With the study of a defect (r2SCAN, against HSE06's band edges), we obtain for the point defect Li_i in monoclinic Th3HfO8 (P21/c) a ΔE_f of the defect at midgap under optimal growth conditions for its formation of -0.38 eV and an interstitial incorporation energy of lithium from its elemental phase, with the Fermi level at the centre of the band gap of -0.86 eV.
Calculations on kagome Fe3Sn2 (R-3m) with r²SCAN yield a ρ_calc of 8.22 g cm⁻³, a formation energy ΔE_cp relative to the most competing phases of 74 meV per atom, an energy of cohesion of 4.01 eV atom⁻¹ and a D(E_F) of 0.56 per eV per atom.
With r2SCAN+U, we obtain for trigonal Mn4V2O9 (P-3c1) a cell volume per atom of 11 Å³/atom.
Calculations on the (111) surface plane of orthorhombic Nb6I13F (Cmc21) with r2SCAN+rVV10 yield a surface energy γ of 0.2 J m⁻².
With the study of adsorption in HSE06 (starting from r2SCAN's structures), we obtain for the (001) surface of Ta2Ru3Hg2 (I4/mmm) an E_ads(O) from HSE06 of 2.49 eV.
Calculations on rhombohedral NaSrSc2Zn6 (R3m) with r2SCAN+rVV10 yield a cell volume per atom of 22 Å³/atom.
Calculations on rhombohedral Mg9Ge2S8 (R3m) with r²SCAN yield a magnetic moment of 0.0 Bohr magnetons per atom.
Calculations on orthorhombic CaLaRuSn (Pnma) with r²SCAN yield a magnetic moment of 0.0 Bohr magnetons per atom.
Calculations on the (001) surface of Ni2As (P4/nmm) (sites: 2) with RPA, on RPBE's structures yield a RPA adsorption energy of CO of -1.18 eV.
Calculations on BaNiO2 (Pnma) with r2SCAN+rVV10 yield a ρ_calc of 6.17 g cm⁻³, a formation energy ΔE_cp relative to the most competing phases of -66 meV per atom and an energy of cohesion of 5.32 eV atom⁻¹.
With r²SCAN, we obtain for Y4MgSi3 (I4/mcm) a formation energy per atom of -0.7 eV atom⁻¹.
With r²SCAN, we obtain for rhombohedral Th(CN2)2 (R-3) a ρ_calc of 3.59 g cm⁻³, a formation energy ΔE_cp relative to the most competing phases of 122 meV per atom and an energy of cohesion of 6.42 eV atom⁻¹.
Calculations on trigonal Sn7H (P-3m1) with r2SCAN+rVV10 yield a ρ_calc of 5.46 g cm⁻³, a formation energy ΔE_cp relative to the most competing phases of 56 meV per atom and an energy of cohesion of 3.27 eV atom⁻¹.
With r2SCAN+rVV10, we obtain for trigonal Nb3Mo18Tc4S47 (P31m) a cell volume per atom of 18 Å³/atom.
With r2SCAN+rVV10, we obtain for chalcopyrite LiAlTe2 a formation energy per atom of -0.8 eV atom⁻¹.
With HSEsol, we obtain for monoclinic ThZrO4 (P21) a formation energy per atom of -3.8 eV atom⁻¹.
With r2SCAN+rVV10, we obtain for triclinic Ba3GaSe5 (P-1) a formation energy per atom of -1.8 eV atom⁻¹.
With PBEsol, we obtain for cubic YBe2F7 (Pa-3) a compression modulus of 64 GPa.
Calculations on orthorhombic TaSi38BC40 (Pmm2) with r2SCAN+rVV10 yield a ρ_calc of 3.50 g cm⁻³ and an energy of cohesion of 6.60 eV atom⁻¹.
With r²SCAN, we obtain for orthorhombic Bi4Cu4S9 (Pnma) a formation energy per atom of -0.3 eV atom⁻¹.
With r²SCAN, we obtain for rhombohedral Ti9Cd2Tl2Al2C5 (R3m) a magnetic moment of 0.0 Bohr magnetons per atom.
Calculations on the point defect v_O in monoclinic NdTaO4 (P21/c) with r2SCAN, against HSE06's band edges (remark: 4f levels left out) yield a donor level below the CBM of 0.92 eV and a depth of the deepest CTL from the closest band edge of 1.26 eV.
With r²SCAN, we obtain for the (110) surface of Gd2MgZrO6 (Ibca) (remark: from the mean of two faces 1.3 eV apart) an EA (semi-local DFT) of 1.58 eV and an IE (semilocal DFT) of 5.54 eV.
With r²SCAN, we obtain for monoclinic SnSbF5 (Cc) a magnetic moment of 0.0 Bohr magnetons per atom.